First-principles data

Crystal, Symmetry, Case, expt., Functional, Remark, Result
Y2Pt6P, C2/m, "neutral Vac_Pt (next to 1 P), 36-atom cell, from the pure elements", -, HSE06, doubtful: it includes the strain energy of another functional's geometry, formation enthalpy 1.99 eV
CsLaSTe, R3m, "(11-20) face, 11.2 Å film", -, r2SCAN+SOC, -, valence band maximum below the vacuum level 3.98 eV
V7Co, Im-3m, "Mo_V (next to 8 V), 1 in 28", -, PET-OMat-S (machine-learned potential), -, substitution energy E_sub -0.13 eV
Pt3Ni7, Pmm2, -, "Pt0.3Ni0.7 (alloy, Fm-3m): formation enthalpy -7.811 kJ/mol (298 K, solid solution, from solid Pt and Ni)", r²SCAN, -, formation enthalpy -0.03 eV atom⁻¹